SrPbHfZrO6 (R3m, No. 160)
functional: DFT (PBE)
remark: doubtful: the cell and its end members may not have kept one structure
ΔE_mix vs. R3m Pb2HfZrO6 and R3m Sr2HfZrO6: 2.943 meV atom⁻¹